Computed values

half-Heusler ZrCoSb in F-43m was studied in Meep, on r2SCAN with the gap of HSE06, where its extinction ratio of the wire grid at 365 nm equals 51.5 dB and its wire grid polarizer transmission (365 nm) equals 53 %.
Within Meep, on r2SCAN+D4, rhombohedral Pt3 Se4 in R-3m is found to have an extinction ratio of the wire grid at 365 nm of 21.9 dB and a wire grid polarizer transmission (365 nm) of 65 %.
tetragonal Cu2 Hg1 O4 in I41/a was studied in Meep, on r2SCAN+U with the gap of HSE06, where its extinction ratio of the wire grid at 365 nm equals 32.4 dB and its wire grid polarizer transmission (365 nm) equals 63 %.
hexagonal C1 N1 Re4 in P-6m2 (gap: HSE06, wavelength: 365, period: 100, width: 30, height: 150) was studied in an index that was given by hand (remark: a lower bound, with an index that was given by hand), where its extinction ratio of the wire grid at 365 nm equals 67.6 dB.
Within Meep, on r2SCAN with the gap of HSE06, rhombohedral Bi2 S2 Se1 in R3m is found to have an extinction ratio of the wire grid at 365 nm of 51.5 dB and a wire grid polarizer transmission (365 nm) of 53 %.
Within Meep, on r2SCAN with the gap of HSE06, monoclinic Cu1 Li1 O2 in C2/m (gap: HSE06, wavelength: 365, period: 100, width: 30, height: 150) is found to have an extinction ratio of the wire grid at 365 nm of 6.6 dB and a wire grid polarizer transmission (365 nm) of 85 %.
rhombohedral Nb3 O6 Zr1 in R-3 was studied in Meep, on r2SCAN with the gap of HSE06, where its extinction ratio of the wire grid at 365 nm equals 20.1 dB and its wire grid polarizer transmission (365 nm) equals 70 %.
Within Meep, on r2SCAN, monoclinic Si10 Ta2 W3 in C2/m is found to have an extinction ratio of the wire grid at 365 nm of 55.3 dB and a wire grid polarizer transmission (365 nm) of 57 %.
monoclinic Al1 Hf1 In1 Si4 Y3 in Pm was studied in Meep, on r2SCAN, where its extinction ratio of the wire grid at 365 nm equals 35.1 dB and its wire grid polarizer transmission (365 nm) equals 66 %.
Within Meep, on r2SCAN+rVV10, hexagonal Os1 Re2 in P63/mmc is found to have an extinction ratio of the wire grid at 365 nm of 41.1 dB and a wire grid polarizer transmission (365 nm) of 65 %.
hexagonal B12 Pa1 in P63/mmc was studied in Meep, on r2SCAN, where its extinction ratio of the wire grid at 365 nm equals 23.4 dB and its wire grid polarizer transmission (365 nm) equals 66 %.
tetragonal Ir1 Os1 Sb2 Zr2 in P-4m2 was studied in Meep, on r2SCAN, where its extinction ratio of the wire grid at 365 nm equals 51.9 dB and its wire grid polarizer transmission (365 nm) equals 59 %.
Within an index that was given by hand, orthorhombic Mo1 Si6 Ta2 in C222 (gap: HSE06, wavelength: 365, period: 100, width: 30, height: 150) (remark: a lower bound, with an index that was given by hand) is found to have an extinction ratio of the wire grid at 365 nm of 67.6 dB.
orthorhombic Bi2 S1 Se2 in Pnma was studied in Meep, on r2SCAN with the gap of HSE06, where its extinction ratio of the wire grid at 365 nm equals 54.2 dB and its wire grid polarizer transmission (365 nm) equals 56 %.
Within Meep, on r2SCAN with the gap of HSE06, rhombohedral Bi2 Pb1 S4 in R-3m is found to have an extinction ratio of the wire grid at 365 nm of 51.8 dB and a wire grid polarizer transmission (365 nm) of 52 %.
half-Heusler HfPtGe in F-43m was studied in Meep, on r2SCAN with the gap of HSE06, where its extinction ratio of the wire grid at 365 nm equals 52.3 dB and its wire grid polarizer transmission (365 nm) equals 51 %.